Calculations on Ra4PtSe3 in Pm-3m with r²SCAN+rVV10 yield a static εr of 14. Calculations on orthorhombic Au2BaGeS4 in I222 with r²SCAN+rVV10 yield an electron DOS mass of 0.33 m_0, an electron effective mass in the lightest direction of 0.27 m_0, a maximum directional electron effective mass of 0.42 m_0, an energy separation to the next conduction band at the CBM of 1.85 eV, a hole density-of-states effective mass of 0.62 m_0 and an effective hole mass mh* along the direction of smallest mass of 0.32 m_0. Measurements on BaB2O4 (β, R3c) find a refractive index of 1.66 (single crystal) and a size of the birefringence of 0.12 (single crystal, at 532 nm). With r²SCAN, of the electrons alone, at long wavelengths, we obtain for orthorhombic BBO in Pbcn a refractive index (RI) of 1.632 and a linear birefringence of 0.139. With r²SCAN+rVV10, we obtain for YRh4Si2 in P42/mnm a charge-current spin polarization Pj (majority spin positive) of 0.0 %, an RMS Fermi velocity vF,rms of 4.35 10⁵ m/s, a min. plasma freq. over all directions of 2.35 eV, a ρλ of 15.9 10⁻¹⁶ Ω m², a (ρλ)_min (best transport axis) of 7.5 10⁻¹⁶ Ω m² and a ρλ along the worst axis of 37.0 10⁻¹⁶ Ω m². Calculations on Rb3AuGe4 in Pmmn (temperature: 300) with PET-OMat, anharmonic (SCPH), on a structure that the potential relaxed and DFT didn't yield a lowest static mode wavenumber in the superlattice at room temperature from SCPH using a machine-learned force field of 12 cm⁻¹, a SCPH static frequency of the lowest cell-doubling phonon at room temperature with an MLIP of 12 cm⁻¹, an anharmonicity measure σ^A at room temperature (SCPH, MLIP) of 0.37, a F_vib(300 K, SCPH, MLIP) of -76.8 meV per atom and a SCPH stabilisation temperature with a machine-learned force field of 0.0 K. With r²SCAN+rVV10, we obtain for orthorhombic LaI2Br in Cmcm a lowest optic-mode frequency ω_opt,min of 48 cm⁻¹ and a highest vibrational frequency of 179 cm⁻¹. Calculations on monoclinic FeCaLiSb2 in P21/c with r2SCAN yield a mean atomic volume of 25 Å³/atom. Calculations on tetragonal IrY2H2 in I4/mmm with phonons alone in PBEsol, at 300 K yield an electron MFP at room temperature of 15.1 nm.